Crystal & Symmetry & System & Method & Remark & Result \\
\hline
monoclinic HfO2 & P21/c & Tc on Hf's site, net spin 2 μB at charge +1 and 3 μB at charge 0 & r²SCAN & such values missed their lab check & Franck–Condon energy E$_{FC}$ in final charge state +1, from the ground-state geometry of initial charge state 0 1.20 eV; Huang–Rhys factor on the q = +1 potential energy surface, starting from the q = 0 structure 30; effective vibrational quantum ħΩ at charge +1 along the generalized coordinate Q between charge states +1 and 0 34 meV; Franck–Condon energy E$_{FC}$ in final charge state 0, from the ground-state geometry of initial charge state +1 1.40 eV; Huang–Rhys factor on the q = 0 potential energy surface, starting from the q = +1 structure 46; effective vibrational quantum ħΩ at charge 0 along the generalized coordinate Q between charge states +1 and 0 26 meV \\
β-Si$_3$N$_4$ & - & S dopant on a N site, on the N site with 3 Si neighbours at a mean 1.73 Å, net spin 0 μB at charge +1 and 1 μB at charge 0 & HSE & one charge is never the lowest (negative U); such values missed their lab check & Franck–Condon energy E$_{FC}$ in final charge state +1, from the ground-state geometry of initial charge state 0 2.71 eV \\
alpha-quartz SiO$_2$ & P3$_2$21 & oxygen–silicon divacancy ($\mathrm{v_{O}}$–$\mathrm{v_{Si}}$), net spin 1 μB at charge -1 and 0 μB at charge -2 & r²SCAN & it has rearranged away from the named sites; such values missed their lab check & Franck–Condon energy E$_{FC}$ in final charge state -1, from the ground-state geometry of initial charge state -2 1.07 eV; Huang–Rhys factor on the q = -1 potential energy surface, starting from the q = -2 structure 23; effective vibrational quantum ħΩ at charge -1 along the generalized coordinate Q between charge states -1 and -2 35 meV; Franck–Condon energy E$_{FC}$ in final charge state -2, from the ground-state geometry of initial charge state -1 1.35 eV; Huang–Rhys factor on the q = -2 potential energy surface, starting from the q = -1 structure 30; effective vibrational quantum ħΩ at charge -2 along the generalized coordinate Q between charge states -1 and -2 37 meV \\
Si & - & Ga-C pair ($\mathrm{Ga_{Si}}$–$\mathrm{C_{i}}$), net spin 1 μB at charge 0 and 0 μB at charge -1, in a metastable form at charge -1 & DD-r2SCAN & such values missed their lab check & Franck–Condon energy E$_{FC}$ in final charge state 0, from the ground-state geometry of initial charge state -1 0.08 eV; Huang–Rhys factor on the q = 0 potential energy surface, starting from the q = -1 structure 2.3; effective vibrational quantum ħΩ at charge 0 along the generalized coordinate Q between charge states 0 and -1 34 meV; Franck–Condon energy E$_{FC}$ in final charge state -1, from the ground-state geometry of initial charge state 0 0.07 eV; Huang–Rhys factor on the q = -1 potential energy surface, starting from the q = 0 structure 2.1; effective vibrational quantum ħΩ at charge -1 along the generalized coordinate Q between charge states 0 and -1 35 meV \\